crystal & system & theory & remark & result \\
\hline
product complex of the gas-phase abstraction Ni(tmeda)Cl2 + SiH3 → Ni(tmeda)Cl + SiH3Cl & doublet; tmeda: tetramethylethylenediamine & ωB97X-V & - & length of the additional Ni-Si bond between the two reactants 2.51 Å; Ni-Si Mayer bond order (extra bond between the reactants) 0.31; length of the additional Ni-H bond between the two reactants 1.71 Å; Ni-H Mayer bond order (extra bond between the reactants) 0.28; length of the additional Cl-Si bond between the two reactants 2.74 Å; Cl-Si Mayer bond order (extra bond between the reactants) 0.29 \\
loss of one I atom from adsorbed SiIN(CH3)2 to the surface, forming SiN(CH3)2* and I*, on Si-terminated NbSi2(10-12) & - & harmonic transition-state theory on optB88-vdW//rev-vdW-DF2 & the same calculation in rev-vdW-DF2 missed its lab check on barriers & log10 k_fwd (s⁻¹) at 200 °C 8.3; log10 k_fwd (s⁻¹) at 300 °C 9.2; log10 k_fwd (s⁻¹) at 400 °C 9.8; log10 kb (s⁻¹ per site, unit coverages) at 300 °C 3.7 \\
wurtzite GaN with La on 33.3% of the cation sites & (0001) film at -2% biaxial strain, one quasi-random Ga32La16N48 cell & r²SCAN & not checked against measurements; functionals disagree widely & k_t² 0.1 % \\
surface reaction C2H4* → CH2CH* + H* on the Si-terminated MnP-type RhSi(011) surface (axes b < a < c) & - & harmonic transition-state theory on RPBE//rev-vdW-DF2 & - & log10 k_fwd (s⁻¹) at 200 °C 2.4; log10 k_fwd (s⁻¹) at 300 °C 4.2; log10 k_fwd (s⁻¹) at 400 °C 5.5; log10 kb (s⁻¹ per site, unit coverages) at 300 °C 4.9; reactive sticking coefficient at 300 °C (log10) -8.6 \\